Simulation summary

crystal & symmetry & case & functional & remark & electron affinity [eV] \\
\hline
orthorhombic ordered Hg$_{0.4}$Zn$_{0.6}$Se & Imm2, no. 44 & (100) surface, film 8.2 angstroms in thickness & DFT-LDA & - & 4.68 \\
CsUAuTe3 & Cmcm & (110) surface, 8.4 Å film & r²SCAN & - & 3.77 \\
orthorhombic VRb$_{2}$Cl$_{3}$F & Immm, no. 71 & (100) surface, film 6.3 angstroms in thickness & r2SCAN+D3(BJ)-ATM & not the ground state & 1.59 \\
trigonal MgAs$_{2}$O$_{6}$ & P$\bar{3}$1m, no. 162 & (11$\bar{2}$0) surface, film 7.2 angstroms in thickness & HSE & - & 4.96 \\